Q: What does DFT-r2SCAN give for baddeleyite-type titania in #14?
A: The mean distance from the Ti site to its 7 nearest neighbours is 2.027 Å.